Computed values

According to DFT (r2SCAN), Gd₂MgNi₂ intermetallic (space group P4/mbm) has an E_f of -0.27 eV per atom.
According to r2SCAN+rVV10, Pd2Pb2Ge (space group Cmc21) has an E_f of -0.29 eV per atom.
At the DFT (r2SCAN) level, GdCoIn₅ intermetallic (space group P4/mmm) shows an E_f of -0.30 eV per atom.
According to DFT-PBE, BaAgAs (barium silver arsenide) (space group P6₃/mmc) has an E_f of -0.81 eV per atom.
At the DFT (r2SCAN) level, MoRhP (molybdenum rhodium phosphide) (space group Pnma) shows an E_f of -0.64 eV per atom.
According to DFT (r2SCAN), SrLa₂O₄ (strontium lanthanum oxide) (space group Fd-3m) has an E_f of -3.41 eV per atom.
According to DFT (r2SCAN), Sm₂Mo₂C₃ (samarium molybdenum carbide) (space group C2/m) has an E_f of -0.36 eV per atom.
According to r2SCAN+rVV10, Sc₃TiGeAs₃ (space group Pm-3m) has an E_f of -1.20 eV per atom.